Calculated properties

## Si0.5Ge0.5(100)-(2×1), with one Cl on each dimer atom, etch step (*Ge)2GeCl2 + HCl(g) → (*Ge)GeCl3 + *GeH (HCl breaking the Ge-Ge back bond; once the site has reacted with 1 Cl2), at a site where one Ge atom starts bonded to Cl at 2.14, Cl at 2.25, Ge at 2.43, Ge at 2.53 Å, 1.22 nm² cell
HSE06-D3(BJ)//r2SCAN+rVV10 with a ωB97M-V cluster correction results
remark: r2SCAN+rVV10 missed its lab check on barriers; includes the strain of a crowded layer; one random arrangement of the alloy
activation barrier (from the adsorbed state): 1.41 eV
transition-state energy (relative to the separated reactants): 1.15 eV
reverse barrier: 1.91 eV

## W$_2$As$_3$ in C2/m, monoclinic, r2SCAN structure, axes b < c < a
r2SCAN + Boltzmann transport with a constant relaxation time results
remark: this method missed its lab check on Hall coefficients for a constant mean free path; a component's sign depends on the scattering that is assumed
ordinary weak-field Hall coefficient at 295 K (negative if electron-like) (averaged over directions): -0.348 ×10⁻¹⁰ m³/C

## CH$_2$CHCH$_2$ adsorbed on Ir(111) with a precoverage of 3.7 CH$_3$C nm⁻², 1.61 nm² cell
optB88-vdW//rev-vdW-DF2 results
remark: the same calculation in rev-vdW-DF2 missed its lab check on clean surfaces; the clean surface's cell may differ in width
change in adsorption energy from the clean surface (positive if weaker): 0.30 eV

## clean (101) facet of anatase-phase TiO$_2$, ordered monolayer of the alcohol C8H18O (R-OH → RO* + H*, R = octyl, H* on a surface anion), 3.45 molecules per nm², 2 per cell
rev-vdW-DF2 results
remark: this kind of calculation missed its lab check; such changes were mostly too negative; protons moved, so the layer isn't quite the equation's product
change in work function on coating (the step in the vacuum level, with no band bending): -1.47 eV

## amorphous InGaZnO4 of low density (5.24 g/cm³), O atom (neighbours Ga at 1.82 Å (which has 4 O), Ga at 1.85 Å (4 O), Ga at 2.01 Å (4 O); 2.6 Å from the defect) at interstitial H (charge -1; as H on metal; nearest metals Ga at 1.6 Å, In at 2.7 Å, Ga at 2.7 Å, Ga at 2.9 Å and Zn at 2.9 Å)
LAK on r2SCAN geometries results
remark: such values missed their lab check; a learned potential made the glass; usually not the lowest form at this charge
quadrupole coupling C_Q of ¹⁷O: 4.79 MHz
field-gradient asymmetry η: 0.70

## gaseous TaCl2(OEt), name: dichloro(ethoxo)tantalum
ωB97M-V//ωB97X-D3(BJ) results
remark: spin-contaminated
electronic energy of the triplet relative to the singlet: 0.17 eV

## Ni$_2$Ga$_3$ in P-3m1, trigonal, (0001) top surface, current along [11-20], single crystal with fully diffuse surfaces
r2SCAN + a Boltzmann size-effect model results
remark: not checked against measurements; its bulk resistivity comes from a calculation that missed its lab check
square-wire resistivity at 295 K (5 nm wide): 28.3 μΩ cm
square-wire resistivity at 295 K (10 nm wide): 17.2 μΩ cm
square-wire resistivity at 295 K (20 nm wide): 11.5 μΩ cm

## ferroelectric orthorhombic HfO$_2$, strontium on the hafnium site
DD-RSH-CAM results
distance from the Sr atom to its nearest neighbour, O (charge +2): 2.37 Å
displacement of the Sr atom from the lattice site (charge +2): 0.56 Å
distance from the Sr atom to its nearest neighbour, O (charge -1): 2.31 Å
displacement of the Sr atom from the lattice site (charge -1): 0.14 Å
distance from the Sr atom to its nearest neighbour, O (charge -2): 2.24 Å
displacement of the Sr atom from the lattice site (charge -2): 0.11 Å

## ω-WB$_2$
RPBE//rev-vdW-DF2 results
remark: not checked against measurements
harmonic enthalpy of formation at 298 K: -0.335 eV/atom

## AlN in P63mc, I2 stacking fault on (0001), under 2% compressive biaxial strain in the plane
LDA on r2SCAN geometries results
step in an electron's potential energy across the fault (going towards the cation face): -0.447 eV

## In$_2$O$_3$ in the amorphous state, O atom (bonded to 3 In; 2.68 Å from the defect) at an O vacancy (charge +2; the missing O was bonded to 3 In; nearest metals In at 2.5 Å, In at 2.9 Å, In at 3.2 Å, In at 3.6 Å and In at 3.8 Å)
LAK on r2SCAN geometries results
remark: such values missed their lab check; a learned potential made the glass; includes a lasting rearrangement of the glass
quadrupole coupling C_Q of ¹⁷O: 3.29 MHz

## a-SiO$_2$ with a surface OH coverage of 4.1 per nm², bis(cyclopentadienyl)cobalt adsorbed on a full inhibitor layer of bis(dimethylamino)dimethylsilane (bound by SiMe2(NMe2)2 + H* → SiC4H12N* + C2H7N; 2.1 per nm²), 1.45 nm² cell
transition-state theory on rev-vdW-DF2//r2SCAN+rVV10 results
remark: not checked against measurements; one patch of a glass that a learned potential made; the slab has a lower form; with estimated vibrations
Arrhenius activation energy of molecular desorption (250 °C): 0.58 eV
log10 of the rate constant of molecular desorption in s⁻¹ (150 °C): 9.3
log10 of the rate constant of molecular desorption in s⁻¹ (250 °C): 10.6
log10 of the rate constant of molecular desorption in s⁻¹ (350 °C): 11.5

## electron-impact ion-pair formation from gas-phase SnF$_2$(NH$_2$)$_2$ producing SnF$_2$(NH$_2$)⁻ and NH$_2$⁺
B2GP-PLYP-D3(BJ)//ωB97X-D3(BJ) results
remark: not checked against measurements
thermochemical threshold energy at 0 K: 10.88 eV

## Cu in Fm-3m, cubic, substitutional-interstitial Cl-N pair (Cl on the Cu site), 108-site supercell, 2.69 Å apart, sharing no host neighbours, N beside 5 Cu
DFT-r2SCAN results
change in the relaxation volume on pairing: 1.3 Å³
largest displacement of a host atom: 0.27 Å
Bader charge of Cl: -0.60 e
shortest Cl-Cu distance: 2.28 Å
displacement of Cl off the lattice site: 0.70 Å
Bader charge of N: -1.13 e

## Ge dangling bond with two Ge and one O back bonds near the Ge(001)/GeO$_2$ interface, 0.9 Å into the Ge from interface 1, total charge 0, reaction: Ge-H + H2O → Ge-OH + H2
DFT-r2SCAN results
remark: one path at one site in one model; an end point may not be fully relaxed; the path dips below its start; not checked against measurements
energy of the initial state relative to the neutral passivated site alone and H2O in the gas: 0.26 eV

## amorphous In-Ga-Zn oxide (In:Ga:Zn = 2:2:1), O atom (bonded to 2 In and 1 Ga; to 2 In and 2 Ga without the defect; 3.89 Å from the defect) at interstitial H (charge +1; as a hydroxyl; nearest metals Zn at 2.4 Å, In at 2.6 Å, In at 2.7 Å, Zn at 2.8 Å and Ga at 2.9 Å)
DFT-r2SCAN results
remark: such values missed their lab check; a learned potential made the glass
quadrupole coupling C_Q of ¹⁷O: 3.62 MHz
field-gradient asymmetry η: 0.82

## gas-phase reaction NbF4Br → NbF4 + Br
ωB97M(2)//PBE0-D3(BJ) results
remark: not checked against measurements
bond dissociation enthalpy at 298 K: 287.6 kJ/mol

## diamond cubic Si in Fd-3m, cubic, substitutional gold atom, charge +1, no free-carrier scattering, 1e20 defects/cm³
r2SCAN + T-matrix and Boltzmann transport results
remark: this method missed its lab check on dopants that give free carriers; rough, as its electronic state depends on the k-points; rough, as an atom is too loosely held to be harmonic; sensitive to a small gap between the defect's levels
mean phonon-defect scattering rate from the force-constant change alone (1 THz): 500 ns⁻¹
mean phonon-defect scattering rate from the force-constant change alone (1.5 THz): 330 ns⁻¹
mean phonon-defect scattering rate from the force-constant change alone (2 THz): 110 ns⁻¹
mean phonon-defect scattering rate from the force-constant change alone (3 THz): 65 ns⁻¹
mean phonon-defect scattering rate from the force-constant change alone (4 THz): 120 ns⁻¹
mean phonon-defect scattering rate from the force-constant change alone (6 THz): 120 ns⁻¹

## 2D SnSe (monolayer, SnS prototype), at +1% biaxial strain, in a form with no polar shift, on the polar form's lattice
DFT-r2SCAN results
remark: not checked against measurements
energy relative to the polar form: 187.21 meV per 4-atom cell

## the gas-phase reaction Zr(OMe)3(OiPr) → Zr(OH)(OMe)3 + propene
ωB97M(2)//PBE0-D3(BJ) results
remark: not checked against measurements
reaction enthalpy at 298 K: 71.2 kJ/mol

## appearance of F⁺ from gaseous CF$_2$ClCF$_2$Cl under electron impact (co-products: CF$_2$ClCFCl + 2 e⁻), parent molecule: 1,2-dichlorotetrafluoroethane
PBE0-D3(BJ)//ωB97X-D3(BJ) results
thermochemical threshold energy at 0 K: 22.17 eV

## an SnS-type monolayer of SnTe, at +2% biaxial strain, relaxed from a polar start
HSE06 on r2SCAN+rVV10 geometries results
remark: not checked against measurements
valence band maximum relative to the vacuum above (at 0.80 of the way from Γ to X): -4.605 eV
conduction band minimum relative to the vacuum above (at 0.80 of the way from Γ to X): -3.329 eV

## the gas-phase dissociation Mo(allyl)(CO) → Mo(CO) + allyl
PBE0-D3(BJ)//ωB97X-D3(BJ) results
remark: not checked against measurements; a ground state's spin is unsure
bond dissociation energy at 0 K: 2.87 eV

## reaction Rh(acac)3(g) + Al(C2H5)3(g) → RhAl(s) + 3 CH3CHO(g) + 6 C2H4(g) + 3 CO(g), acac: acetylacetonate
r2SCAN+rVV10//rev-vdW-DF2 results
remark: this method missed its lab check, putting depositions too far uphill
electronic reaction energy: 7.69 eV
reaction free energy with each gas at 1 bar (200 °C): -0.74 eV
reaction free energy with each gas at 1 bar (300 °C): -2.32 eV
reaction free energy with each gas at 1 bar (400 °C): -3.87 eV